Simulation summary

With rev-vdW-DF2, we obtain for the decomposition of surface-bound CH3CH to surface-bound CH3 and CH on silicon-terminated tetragonal MoSi2(112) (remark: this method missed its lab check) an activation barrier from the adsorbed reactant of 1.80 eV. Calculations on the H dissociation step SiHOC(CH3)(CHC(CH3)(O))(ad) → SiOC(CH3)(CHC(CH3)(O))(ad) + H(ad) on the Si-terminated IrSi(011) slab (bulk cell with b < a < c) with r2SCAN+rVV10//rev-vdW-DF2 (remark: the same calculation in rev-vdW-DF2 missed its lab check) yield an activation barrier from the adsorbed reactant of 0.94 eV. With rev-vdW-DF2, we obtain for the reaction Ti(CH3CH(CH3)O)(CH3C(CH3)O)* → Ti(CH3CH(CH3)O)* + CH3C(CH3)O* on Si-terminated C54-TiSi2(111) (remark: this method missed its lab check; the barrier may be too low, as DFT didn't follow the whole path) an activation barrier from the adsorbed reactant of 0.85 eV. Calculations on the dissociation of adsorbed MoF2 into adsorbed MoF and F on O-precovered Mo(110) (6.2 O atoms per nm²) (surface cell area 1.12 nm²) with RPBE//rev-vdW-DF2 (remark: the layer rearranges into a higher form than its reference, and a lower one may exist) yield an activation barrier from the adsorbed reactant of 0.34 eV, a reverse activation barrier from the separately adsorbed products of 0.28 eV and an energy of the transition state less that on the clean surface, both relative to the gas of 0.58 eV. With optB88-vdW//rev-vdW-DF2, we obtain for the reaction Ti(N(CH3)2)2(NH2)Cl2* → Ti(N(CH3)2)2(NH2)Cl* + Cl* on N/Ti-terminated TiN(100) (remark: the same calculation in rev-vdW-DF2 missed its lab check) an activation barrier from the adsorbed reactant of 0.56 eV. Calculations on the SiOCH3* → CH3O* + Si* step on the Si-terminated NbSi2(10-12) slab with optB88-vdW//rev-vdW-DF2 (remark: the same calculation in rev-vdW-DF2 missed its lab check) yield an activation barrier from the adsorbed reactant of 0.86 eV. Calculations on the surface reaction CCHC_ads → CHC_ads + C_ads over Rh(111) with RPBE//rev-vdW-DF2 yield an activation barrier from the adsorbed reactant of 1.18 eV. Calculations on dissociation of adsorbed CH3CH2CH2 into CH3CH2CH* and H* on Al-terminated θ-CuAl2(001) with RPBE//rev-vdW-DF2 yield an activation barrier from the adsorbed reactant of 1.66 eV. With r2SCAN+rVV10//rev-vdW-DF2, we obtain for H–acac bond cleavage in adsorbed Hacac to give acac* and H* on the (111) face of Pt (Hacac: acetylacetone (enol), acac: acetylacetonate) (remark: the same calculation in rev-vdW-DF2 missed its lab check) an activation barrier from the adsorbed reactant of 0.73 eV and an energy of the transition state relative to the gas-phase reactant of -0.94 eV. Calculations on the reaction AlClI* → AlCl* + I* on Al/Rh-terminated RhAl(110) with rev-vdW-DF2 (remark: this method missed its lab check; a pose with a barely broken bond is lower; DFT didn't follow the whole path) yield an activation barrier from the adsorbed reactant of 0.02 eV. Calculations on the H-transfer step from adsorbed AlHF2 to the Ru(0001) surface, AlHF2* → AlF2* + H* with r2SCAN+rVV10//rev-vdW-DF2 (remark: the same calculation in rev-vdW-DF2 missed its lab check) yield an activation barrier from the adsorbed reactant of 0.07 eV and an energy of the transition state relative to the gas-phase reactant of -2.80 eV. With r2SCAN+rVV10//rev-vdW-DF2, we obtain for the reaction NiCp(NO)* → Ni(NO)* + (Cp)* on Si-terminated NiSi2(111) (remark: the same calculation in rev-vdW-DF2 missed its lab check) an activation barrier from the adsorbed reactant of 0.38 eV and an energy of the transition state relative to the gas-phase reactant of -1.46 eV. With RPBE//rev-vdW-DF2, we obtain for the reaction HCN* → CN* + H* on Co/Si-terminated CoSi2(110) an activation barrier from the adsorbed reactant of 0.96 eV and an energy of the transition state relative to the gas-phase reactant of 0.18 eV. With RPBE//rev-vdW-DF2, we obtain for CH3C(CH)OH* ⟶ CH3C(CH)O* + H* at the Si-terminated (011) facet of RhSi (MnP structure type, lattice constants b < a < c) an activation barrier from the adsorbed reactant of 0.87 eV. With rev-vdW-DF2, we obtain for the reaction CH3NH* → CH3N* + H* on Al-terminated Al3Ti(110) (remark: this method missed its lab check) an activation barrier from the adsorbed reactant of 0.84 eV. With optB88-vdW//rev-vdW-DF2, we obtain for the reaction Al(dmap)(CH3)2* → Al(CH3)2* + dmap* on Al/Ni-terminated NiAl(110) (dmap: 1-dimethylamino-2-propoxide) (remark: the same calculation in rev-vdW-DF2 missed its lab check; DFT didn't follow the whole path) an activation barrier from the adsorbed reactant of 1.33 eV and an energy of the transition state relative to the gas-phase reactant of -0.24 eV.